- Pt5PdSi3 (C2), (100) surface, 6.1 Å film: r2SCAN electron work function 5.2 eV
- Nb-W-Mo compound Nb2WMo2 (No. 139), (101) surface, d_slab = 12.6 Å: PBE average nearest-neighbor distance ⟨d_NN⟩ 2.679 Å, separation of the film's two opposite outermost atomic planes 11.58 Å, minimum distance between any two atoms 2.548 Å
- CoCuAl (F-43m), (110) surface, 5.8 Å film: PBEsol surface energy 1.6 J/m^2
- 4H-SiC(10-10), 5.3-Å-thick slab passivated with hydrogen: PBEsol calculated bandgap 3.0 eV; vs measured: bulk SiC (4H, P63mc): band gap = 3.2 eV (indirect)
- Sb2S3, nanosheet: PBEsol unit cell dimension a 3.776 Å, b-axis lattice constant 13.94 Å, average nearest-neighbor distance ⟨d_NN⟩ 2.496 Å, separation of the outermost nuclei along the surface normal 6.551 Å, avg. NN distance (S) 2.501 Å
- Si(111), 15.8-Å-thick slab passivated with hydrogen: LDA surface energy referenced to the bulk and molecular H2 0.120 J/m^2
- Ag-Sn compound AgSn2 (No. 139), (110) surface, d_slab = 9.1 Å: PBEsol average nearest-neighbor distance ⟨d_NN⟩ 2.878 Å, separation of the film's two opposite outermost atomic planes 6.938 Å, minimum distance between any two atoms 2.843 Å
- Ba2SrHf2TiO9 (No. 65): PBE ΔH_f -3.2 eV/atom
- HfZrN2 (Pmmn): PBEsol ΔH_f -1.9 eV/atom
- LaY2ScO6 (lanthanum yttrium scandium oxide) (No. 146), neutral Y on the La site, 40-atom supercell: PBE mean outward relaxation of the nearest neighbours around the defect -0.097 Å, maximum host-atom displacement 0.158 Å
- ScGaO3 (scandium gallium oxide) (No. 12): MACE-MPA-0 (machine-learned potential) average volume per atom 12 A^3/atom
- Ba2TiSnO6 (barium titanium tin oxide) (No. 225): PBEsol ΔH_f -2.8 eV/atom
- Sc5Ta5Ge6 (scandium tantalum germanide) (No. 6), Bi substitutional on Ge (site 3 of 6), 8.33% Bi doping: PBE density of states within about 0.4 eV of the Fermi energy 0.620 states/eV per atom
- CrGaS2Br2 (Pmm2), sheet, 1 layer: rev-vdW-DF2 ionisation energy 6.0 eV
- Ga3AlN3P (No. 156), neutral vacant Al site, 32-atom simulation cell, with respect to the elemental phases: PBE (remark: doubtful: it includes the strain energy of another functional's geometry) E_f 0.9 eV
- Al2SbAs (No. 115), Ge substitutional on As, substitution level 1/8: vdW-DF-cx (remark: doubtful: it includes the strain energy of another functional's geometry) substitution energy 1.4 eV